First-principles data

r2SCAN gives the sodium interstitial defect at the interface formed by Si₀.₇₅Ge₀.₂₅ on the (001) face of silicon (1.69×10¹⁴ atoms/cm²) (remark: the alloy is an ordered stand-in) an E(impurity at interface) − E(impurity in bulk Si) of -0.16 eV, a segregation energy from bulk Si₀.₇₅Ge₀.₂₅ of 0.01 eV and a transfer energy from bulk Si to bulk Si₀.₇₅Ge₀.₂₅ of -0.17 eV. r2SCAN predicts that C_Ge or C_Si at the Si₀.₇₅Ge₀.₂₅/Si(110) interface (1.19×10¹⁴ atoms/cm²) (remark: the alloy is an ordered stand-in) has an E(impurity at interface) − E(impurity in bulk Si) of -0.07 eV, a segregation energy from bulk Si₀.₇₅Ge₀.₂₅ of -0.05 eV, a transfer energy from bulk Si to bulk Si₀.₇₅Ge₀.₂₅ of -0.01 eV and a change in the band discontinuities (Si₀.₇₅Ge₀.₂₅ minus silicon) of -0.01 eV. HSE06 gives PtSi(001)/Si(001) interface with Sc substituted for Pt (0.84×10¹⁴ atoms/cm²) (remark: another sort of site lies lower; an idealized interface; the same calculation in r2SCAN failed its lab check) a segregation energy from bulk PtSi of -1.69 eV and a change in n-type Schottky barrier height (doped − undoped) of -0.03 eV. r2SCAN gives interstitial F at the NiSi(001)/Si(001) interface (0.56×10¹⁴ atoms/cm²) (remark: another sort of site lies lower; a nearly equal site gives another shift; the contact is strongly strained; an idealized interface; this method failed its lab check) an E(impurity at interface) − E(impurity in bulk Si) of -1.94 eV and a segregation energy from bulk NiSi of -3.45 eV. r2SCAN predicts that Cl as an interstitial at the interface of Si0.75Ge0.25 on Si(110) (0.6×10¹⁴ per cm²) (remark: the alloy is an ordered stand-in) has an E(impurity at interface) − E(impurity in bulk Si) of -0.14 eV and a segregation energy from bulk Si₀.₇₅Ge₀.₂₅ of -0.01 eV. HSE06 predicts that Ga in place of Ge or Si at the interface of CoSi2(001) on Si0.5Ge0.5(001) (1.62×10¹⁴ per cm²) (remark: another sort of site lies lower; the contact is strongly strained; an idealized interface; the same calculation in r2SCAN failed its lab check) has a segregation energy from bulk Si₀.₅Ge₀.₅ of -0.56 eV, a segregation energy from bulk CoSi₂ of -0.55 eV and a site-energy difference ΔE (CoSi₂ interior − Si₀.₅Ge₀.₅ interior) of -0.01 eV. HSE06 predicts that Na as an interstitial at the interface of Ge on Si(001) (1.69×10¹⁴ per cm²) has an E(impurity at interface) − E(impurity in bulk Si) of -0.28 eV, an E(impurity at interface) − E(impurity in bulk Ge) of -0.07 eV and a transfer energy from bulk Si to bulk Ge of -0.22 eV. HSE06 predicts that Al-doped PtSi(110)/Si(111) interface (Al on Si site) (1.3×10¹⁴ atoms/cm²) (remark: an idealized interface; the same calculation in r2SCAN failed its lab check) has an E(impurity at interface) − E(impurity in bulk Si) of -2.05 eV, a segregation energy from bulk PtSi of 0.17 eV, a transfer energy from bulk Si to bulk PtSi of -2.23 eV and a change in n-type Schottky barrier height (doped − undoped) of 0.08 eV. r2SCAN predicts that C_Ge or C_Si at the Si₀.₅Ge₀.₅/Si(111) interface (0.65×10¹⁴ atoms/cm²) (remark: the alloy is an ordered stand-in) has an E(impurity at interface) − E(impurity in bulk Si) of -0.05 eV, a segregation energy from bulk Si₀.₅Ge₀.₅ of -0.09 eV and a change in the band discontinuities (Si₀.₅Ge₀.₅ minus silicon) of -0.01 eV. r2SCAN gives Cu as an interstitial at the interface of Al0.25Ga0.75As on GaAs(001) (1.56×10¹⁴ per cm²) a segregation energy from bulk GaAs of -0.11 eV, a segregation energy from bulk Al₀.₂₅Ga₀.₇₅As of 0.00 eV and a site-energy difference ΔE (Al₀.₂₅Ga₀.₇₅As interior − GaAs interior) of -0.11 eV. HSE06 gives Pt(311)/GaN(10-10) interface with Be on the Ga site (2.02×10¹⁴ atoms/cm²) (remark: the reference site may not be converged; an idealized interface; the same calculation in r2SCAN failed its lab check on Si and Ge) a segregation energy from bulk GaN of -1.78 eV. r2SCAN predicts that Sn in place of Si at the interface of C54-TiSi2(111) on Si(001) (1.12×10¹⁴ per cm²) (remark: an idealized interface; this method failed its lab check) has an E(impurity at interface) − E(impurity in bulk Si) of -0.46 eV, a segregation energy from bulk C54-TiSi₂ of -1.25 eV, a ΔE_part (C54-TiSi₂ − Si) of 0.79 eV and a change in n-type Schottky barrier height (doped − undoped) of -0.01 eV. HSE06 gives Y substituting for Ni at the NiSi(100)/Si(111) interface (1.3×10¹⁴ atoms/cm²) (remark: another sort of site lies lower; the contact is strongly strained; a lone dopant may differ; an idealized interface; the same calculation in r2SCAN failed its lab check) a segregation energy from bulk NiSi of -1.89 eV. r2SCAN gives C-doped NiGe(212)/Ge(001) interface (C on Ge site) (0.78×10¹⁴ atoms/cm²) (remark: another sort of site lies lower; the contact is strongly strained; an idealized interface; this method failed its lab check) an E(impurity at interface) − E(impurity in bulk Ge) of -0.34 eV and a segregation energy from bulk NiGe of -0.75 eV. r2SCAN predicts that substitutional N on the As or P site at the In₀.₅Ga₀.₅P/GaAs(001) heterointerface (0.78×10¹⁴ atoms/cm²) has a segregation energy from bulk GaAs of -0.22 eV, a segregation energy from bulk In₀.₅Ga₀.₅P of -0.01 eV and a shift in band alignment of In₀.₅Ga₀.₅P with respect to GaAs of 0.00 eV. r2SCAN gives B in place of Ge or Si at the interface of Si on Si0.75Ge0.25(001) (1.66×10¹⁴ per cm²) (remark: the alloy is an ordered stand-in) a segregation energy from bulk Si₀.₇₅Ge₀.₂₅ of -0.01 eV, an E(impurity at interface) − E(impurity in bulk Si) of -0.09 eV and a dopant energy in bulk Si relative to bulk Si₀.₇₅Ge₀.₂₅ of 0.09 eV.